With r2SCAN+rVV10, we obtain for a Cl atom (in ClMoO2; bonded to Mo) of the adsorbed product of the step MoO2Cl2 → MoO2Cl* + Cl* on TaN(100) (cubic, clean, distorted) (at a coverage of 0.65/nm²) (remark: the thin slab distorts; the surface is metastable, as it has a lower form; the program warned about the relaxation's electronic state; the product may have lower forms) a bond length Cl-Mo of 2.27 Å and a height above the adsorbate-free surface's top heavy atom of 3.5 Å.
Calculations on a Cl atom (bonded to Mo, and to Al of the surface; one of 4 alike) of intact adsorbed MoCl5 on clean (111) surface of aluminum (at a coverage of 0.91/nm²) with r2SCAN+rVV10 (remark: may be in another magnetic state) yield a bond length Cl-Mo of 2.50 Å, a bond length Cl-Al (to the surface) of 2.34 Å and a height above the adsorbate-free surface's top heavy atom of 2.6 Å.